Simulation summary

Q: What does r2SCAN+rVV10 give for one CO molecule in H12Si108 model of a-Si:H with 10% H (static geometry at the minimum-energy site of one simulation cell, centre 2.21 Å from the closest atom of the guest-free glass, closest contact C···H = 2.39 Å) (remark: a learned potential made the glass; for the intact gas, which may also react with the glass)?
A: The highest harmonic frequency of the guest (host atoms fixed) is 2100 cm^-1, the 2nd highest harmonic vibrational wavenumber of the guest in the rigid glass is 190 cm^-1, the 3rd highest harmonic frequency from the guest-only partial Hessian is 180 cm^-1, the harmonic wavenumber ν̃ of the 4th highest guest mode in a rigid glass matrix is 170 cm^-1, the harmonic wavenumber ν̃ of the 5th highest guest mode in a rigid glass matrix is 100 cm^-1 and the harmonic wavenumber ν̃ of the 6th highest guest mode in a rigid glass matrix is 90 cm^-1.

Q: What does r2SCAN+rVV10 give for one CH4 molecule in amorphous SiO2 of low density (at one cell's lowest site, centred 3.45 Å from the nearest atom of the undisturbed glass, closest contact H to O 2.72 Å, at rest) (remark: the glass is a bond-switching model)?
A: The highest harmonic frequency of the guest (host atoms fixed) is 3140 cm^-1, the 2nd highest harmonic vibrational wavenumber of the guest in the rigid glass is 3130 cm^-1, the 3rd highest harmonic frequency from the guest-only partial Hessian is 3120 cm^-1, the harmonic wavenumber ν̃ of the 4th highest guest mode in a rigid glass matrix is 3010 cm^-1, the harmonic wavenumber ν̃ of the 5th highest guest mode in a rigid glass matrix is 1540 cm^-1 and the harmonic wavenumber ν̃ of the 6th highest guest mode in a rigid glass matrix is 1540 cm^-1.

Task: estimate the r2SCAN+rVV10 result for one CH4 molecule in non-crystalline SiBCN with 8 atom % H (represented by Si28B24N54C8H10) (TS structure at one cell's bottleneck, ring: 7 Si, 2 B, 9 N, center to nearest atom of undisturbed glass: 1.58 Å, shortest contact: H–H 1.57 Å) (remark: the glass is a bond-switching model; for the intact gas, which may also react with the glass).
Answer: highest harmonic frequency of the guest (host atoms fixed) 3200 cm^-1, 2nd highest harmonic vibrational wavenumber of the guest in the rigid glass 3180 cm^-1, 3rd highest harmonic frequency from the guest-only partial Hessian 3070 cm^-1, harmonic wavenumber ν̃ of the 4th highest guest mode in a rigid glass matrix 3000 cm^-1, harmonic wavenumber ν̃ of the 5th highest guest mode in a rigid glass matrix 1580 cm^-1 and harmonic wavenumber ν̃ of the 6th highest guest mode in a rigid glass matrix 1520 cm^-1

Task: estimate the r2SCAN+rVV10 result for one Ne atom in carbon-bridged OSG (SiCOH) with bridging CH2:O = 1:3 (model Si32C16O48H32) (static geometry at the minimum-energy site of one simulation cell, centre 2.33 Å from the closest atom of the guest-free glass, closest contact Ne···H = 2.45 Å) (remark: the glass is a bond-switching model).
Answer: highest harmonic frequency of the guest (host atoms fixed) 110 cm^-1, 2nd highest harmonic vibrational wavenumber of the guest in the rigid glass 70 cm^-1 and 3rd highest harmonic frequency from the guest-only partial Hessian 50 cm^-1

Q: What does r2SCAN+rVV10 give for one CH4 molecule in porous organosilicate glass (SiCOH) with two methyl groups to three Si (modelled as Si27C18O45H54) (at one cell's lowest site, centred 2.55 Å from the nearest atom of the undisturbed glass, closest contact H to H 2.34 Å, at rest) (remark: the glass is a bond-switching model)?
A: The harmonic wavenumber ν̃ of the 7th highest guest mode in a rigid glass matrix is 1320 cm^-1, the harmonic wavenumber ν̃ of the 8th highest guest mode in a rigid glass matrix is 1310 cm^-1, the harmonic wavenumber ν̃ of the 9th highest guest mode in a rigid glass matrix is 1310 cm^-1, the harmonic wavenumber ν̃ of the 10th highest guest mode in a rigid glass matrix is 220 cm^-1, the harmonic wavenumber ν̃ of the 11th highest guest mode in a rigid glass matrix is 180 cm^-1 and the harmonic wavenumber ν̃ of the 12th highest guest mode in a rigid glass matrix is 150 cm^-1.

Task: estimate the r2SCAN+rVV10 result for one NO molecule in hydrogenated amorphous silicon carbide (a-SiC:H, 42 at.% H, Si40C44H60 cell) (static geometry at the minimum-energy site of one simulation cell, centre 2.11 Å from the closest atom of the guest-free glass, closest contact N···H = 1.88 Å) (remark: the glass is a bond-switching model; the search can miss sites where the gas takes an electron or reacts).
Answer: highest harmonic frequency of the guest (host atoms fixed) 1830 cm^-1, 2nd highest harmonic vibrational wavenumber of the guest in the rigid glass 270 cm^-1, 3rd highest harmonic frequency from the guest-only partial Hessian 170 cm^-1, harmonic wavenumber ν̃ of the 4th highest guest mode in a rigid glass matrix 120 cm^-1, harmonic wavenumber ν̃ of the 5th highest guest mode in a rigid glass matrix 100 cm^-1 and harmonic wavenumber ν̃ of the 6th highest guest mode in a rigid glass matrix 70 cm^-1

Task: estimate the r2SCAN+rVV10 result for one triplet O2 molecule in amorphous phase of Al2SiO5 (at one cell's bottleneck, in a ring of 4 Al, 2 Si and 6 O atoms, centred 1.77 Å from the nearest atom of the undisturbed glass, closest contact O to O 2.41 Å, at the transition state) (remark: a learned potential made the glass; the search can miss sites where the gas takes an electron or reacts).
Answer: highest harmonic frequency of the guest (host atoms fixed) 1570 cm^-1, 2nd highest harmonic vibrational wavenumber of the guest in the rigid glass 320 cm^-1, 3rd highest harmonic frequency from the guest-only partial Hessian 300 cm^-1, harmonic wavenumber ν̃ of the 4th highest guest mode in a rigid glass matrix 250 cm^-1 and harmonic wavenumber ν̃ of the 5th highest guest mode in a rigid glass matrix 180 cm^-1

Task: estimate the r2SCAN+rVV10 result for one CO2 molecule in a-SiOC (9 at.% C, H-free, Si42C10O64 supercell) (static geometry at the minimum-energy site of one simulation cell, centre 2.9 Å from the closest atom of the guest-free glass, closest contact C···O = 2.88 Å) (remark: the glass is a bond-switching model; for the intact gas, which may also react with the glass).
Answer: highest harmonic frequency of the guest (host atoms fixed) 2410 cm^-1, 2nd highest harmonic vibrational wavenumber of the guest in the rigid glass 1350 cm^-1, 3rd highest harmonic frequency from the guest-only partial Hessian 640 cm^-1, harmonic wavenumber ν̃ of the 4th highest guest mode in a rigid glass matrix 640 cm^-1, harmonic wavenumber ν̃ of the 5th highest guest mode in a rigid glass matrix 110 cm^-1 and harmonic wavenumber ν̃ of the 6th highest guest mode in a rigid glass matrix 100 cm^-1